First-principles data

Within transition-state theory on r2SCAN+rVV10, an individual Cu ad-atom on Cu(100) whose topmost layer has one in four atoms replaced by Sb (remark: not checked against measurements; the adatom is metastable, as it's lower once it enters or rearranges the surface; the added element's arrangement is assumed; the prefactor is assumed, and may be tenfold off) is found to have a k_ex per path, adatom ↔ surface atom (T = 25 °C) of 2.6e+09 s⁻¹, a k_ex per path, adatom ↔ surface atom (T = 100 °C) of 1.1e+10 s⁻¹, a k_ex per path, adatom ↔ surface atom (T = 250 °C) of 6e+10 s⁻¹ and a k_ex per path, adatom ↔ surface atom (T = 400 °C) of 1.5e+11 s⁻¹.
an isolated Mo adatom on Ru(0001) whose top layer contains Pb at a fraction of 1/4 was studied in transition-state theory on r2SCAN+rVV10 with PBEsol's prefactor (remark: not checked against measurements; the adatom is metastable, as it's lower once it enters or rearranges the surface; the program warned about an electronic state; the slab's magnetism may be an artefact; the added element's arrangement is assumed; the prefactor is assumed, and may be tenfold off), where its k_ex per path, adatom ↔ surface atom (T = 25 °C) equals 4.5e-14 s⁻¹, its k_ex per path, adatom ↔ surface atom (T = 100 °C) equals 7.4e-09 s⁻¹, its k_ex per path, adatom ↔ surface atom (T = 250 °C) equals 0.0065 s⁻¹ and its k_ex per path, adatom ↔ surface atom (T = 400 °C) equals 13 s⁻¹.
Within transition-state theory on RPBE with PBEsol's prefactor, a lone Mo ad-atom on W(211) (remark: the same calculation in r2SCAN+rVV10 missed its lab check on barriers; the prefactor is assumed, and may be tenfold off) is found to have a k_ex per path, adatom ↔ surface atom (T = 25 °C) of 6.4e-19 s⁻¹, a k_ex per path, adatom ↔ surface atom (T = 100 °C) of 9.2e-13 s⁻¹, a k_ex per path, adatom ↔ surface atom (T = 250 °C) of 9.8e-06 s⁻¹ and a k_ex per path, adatom ↔ surface atom (T = 400 °C) of 0.076 s⁻¹.
Within transition-state theory on RPBE, an isolated Mo adatom on Co(0001) whose top layer contains Ti at a fraction of 1/4 (remark: not checked against measurements; the added element's arrangement is assumed; the prefactor is assumed, and may be tenfold off) is found to have a k_ex per path, adatom ↔ surface atom (T = 25 °C) of 4.9e-15 s⁻¹, a k_ex per path, adatom ↔ surface atom (T = 100 °C) of 1.3e-09 s⁻¹, a k_ex per path, adatom ↔ surface atom (T = 250 °C) of 0.0021 s⁻¹ and a k_ex per path, adatom ↔ surface atom (T = 400 °C) of 5.5 s⁻¹.
an isolated Cu adatom on Mo(110) whose top layer contains Zn at a fraction of 1/4 was studied in transition-state theory on RPBE with r2SCAN+rVV10's prefactor (remark: not checked against measurements; the added element's arrangement is assumed; the prefactor is assumed, and may be tenfold off), where its k_ex per path, adatom ↔ surface atom (T = 25 °C) equals 0.15 s⁻¹, its k_ex per path, adatom ↔ surface atom (T = 100 °C) equals 63 s⁻¹, its k_ex per path, adatom ↔ surface atom (T = 250 °C) equals 65000 s⁻¹ and its k_ex per path, adatom ↔ surface atom (T = 400 °C) equals 3e+06 s⁻¹.
Within transition-state theory on RPBE with r2SCAN+rVV10's prefactor, a single Ru adatom on one pseudomorphic layer of Mo grown on Ta(110) (remark: not checked against measurements; the added element's arrangement is assumed; the prefactor is assumed, and may be tenfold off) is found to have a k_ex per path, adatom ↔ surface atom (T = 25 °C) of 6.6e-07 s⁻¹, a k_ex per path, adatom ↔ surface atom (T = 100 °C) of 0.0036 s⁻¹, a k_ex per path, adatom ↔ surface atom (T = 250 °C) of 65 s⁻¹ and a k_ex per path, adatom ↔ surface atom (T = 400 °C) of 15000 s⁻¹.
Within transition-state theory on RPBE with r2SCAN+rVV10's prefactor, a lone Mo ad-atom on Ir(100) (remark: the same calculation in r2SCAN+rVV10 missed its lab check on barriers; the prefactor is assumed, and may be tenfold off) is found to have a k_ex per path, adatom ↔ surface atom (T = 25 °C) of 0.0035 s⁻¹, a k_ex per path, adatom ↔ surface atom (T = 100 °C) of 3.7 s⁻¹, a k_ex per path, adatom ↔ surface atom (T = 250 °C) of 10000 s⁻¹ and a k_ex per path, adatom ↔ surface atom (T = 400 °C) of 820000 s⁻¹.